| compound | symmetry | system | theory | remark | substitutional energy [eV] |
|---|---|---|---|---|---|
| WSiC2 | P3m1 | N substituting for C (next to 4 Si), under -0.5% of biaxial strain in the (0001) plane (on the ordered crystal's own axes), 1 in 16 | DFT-PBEsol | - | -1.67 |
| LaB6 | Pm-3m, #221 | Ba incorporated on the La sublattice (BaLa), 1 of 8 replaced | PET-OMat-S (machine-learned potential) | - | 1.04 |
| GaBNSb | R3m | zinc-on-boron substitution, substitution level 1/7 | DFT (LDA) | doubtful: it includes the strain energy of another functional's geometry | 1.05 |
| HfZrTiSe6 | P3m1, #156 | Sc incorporated on the Hf sublattice (ScHf), 1 of 4 replaced | PBE+D3(BJ) | - | -0.07 |
| GaAlAs2 | P1 | Hg substituting for Ga (site 1 of 3), 1 in 6 | PET-OMat-S (machine-learned potential) | - | 1.41 |
| TiPtSe3Te | - | As incorporated on the Te sublattice (AsTe) in a sheet, 1 of 6 replaced | DFT-PBEsol | - | 0.60 |
| Mg4ZnO5 | R-3m, #166 | N incorporated on the O sublattice (NO) (site 3 of 3), 1 of 20 replaced | DFT-PBE | - | 5.08 |
| PbGeO4 | Cmmm, #65 | Sb incorporated on the Pb sublattice (SbPb), 1 of 4 replaced | PET-MAD-S 1.6 (machine-learned potential) | - | -2.16 |
| PdPtGe | Cm, #8 | Pb incorporated on the Ge sublattice (PbGe) (next to 4 Pd and 5 Pt), 1 of 9 replaced | DFT-PBEsol | - | 2.05 |
| Cd3HgS4 | Amm2, #38 | Al incorporated on the Hg sublattice (AlHg), 1 of 4 replaced | DFT-PBEsol | - | -1.40 |
| 4H-SiC | P63mc, #186 | In incorporated on the Si sublattice (InSi) (site 1 of 2), biaxial ε∥ = +1% on (0001), doping level 1/16 | DFT (LDA) | doubtful: it includes the strain energy of another functional's geometry | 4.21 |
| SnPtS2Se2 | Pm, #6 | As incorporated on the Se sublattice (AsSe) (next to 2 Pt and 1 Sn), 1 of 8 replaced | DFT-PBE | doubtful: it includes the strain energy of another functional's geometry | 0.90 |
| Al2NP | P3m1 | C substituting for N (site 1 of 3), 1 in 9 | SevenNet-l3i5 (machine-learned potential) | - | 2.38 |
| Ti2NbCAs2 | P3m1 | Bi substituting for Ti (6-fold site), 1 in 8 | DFT-PBEsol | - | 3.46 |
| WGeSi | I4mm, #107 | Sb incorporated on the Ge sublattice (SbGe), 1 of 9 replaced | MACE-MPA-0 (machine-learned potential) | - | 1.44 |
| Li2Cu2SeTe | P4mm, #99 | Bi incorporated on the Te sublattice (BiTe), 1 of 4 replaced | DFT-PBEsol | - | 1.20 |